With r²SCAN+rVV10, we obtain for Hf2MnTe2 (space group I4/mmm) a volume of 23.7 Å^3/atom.

With HSE, we obtain for CsRb2YBr6 (space group P21) a calculated direct gap Eg^dir of 5.86 eV.

Calculations on Cs4Cu2O3 (space group Imm2) with GGA-PBEsol yield a calculated bandgap energy of 1.06 eV.

With HSE, we obtain for V2CAs2 (space group R-3m) a calculated bandgap energy of 0.00 eV.

With GGA-PBE, we obtain for RuFe2Si2 (space group C2/m) a maximum local moment m_max of 2.83 μB, a saturation magnetic polarisation Js of 0.41 T, a spin polarization ratio at the Fermi energy (absolute value) of 66 % and a lowest energy among non-FM spin configurations, referenced to FM of 13 meV per magnetic atom.

Calculations on Mn5Cs9F24 (space group P4/mmm) with r²SCAN+U (remark: the magnetic order is undecided) yield a net spin moment of 0.11 μB per atom.

With an optimally tuned hybrid, we obtain for Ti2K2O5 (space group C2/m) a calculated bandgap energy of 6.05 eV.

Calculations on KCu3O4 (space group P4/mmm) with r²SCAN yield a D_calc of 4.23 g/cm3, an E_compound − E_competing phases of 36 meV atom⁻¹ and an atomization energy per atom of 3.91 eV/atom.

Calculations on MnVB (space group P-62m) with GGA-PBE yield a D_calc of 6.74 g/cm3, an E_compound − E_competing phases of -40 meV atom⁻¹, an atomization energy per atom of 5.80 eV/atom and an electronic DOS g(EF) of 0.33 per eV per atom.

Calculations on ReCu3Ba4O12 (space group P3m1) with r²SCAN yield a net spin moment of 0.10 μB per atom.

Calculations on NbCu3S4 (space group Fmm2) with r²SCAN+rVV10 yield a D_calc of 4.41 g/cm3, an E_compound − E_competing phases of 24 meV atom⁻¹ and an atomization energy per atom of 4.60 eV/atom.

With HSE, we obtain for AgCsP2S6 (space group C2) a calculated direct gap Eg^dir of 3.23 eV.